amorphous InGaZnO4 of low density (4.75 g/cm³), O atom (bonded to 2 In and 2 Zn at 1.90 to 2.20 Å), defect-free, quenched sample 3
functional: r²SCAN
remark: such values missed their lab check; a learned potential made the glass
¹⁷O C_Q: 1.42 MHz
EFG tensor asymmetry: 0.76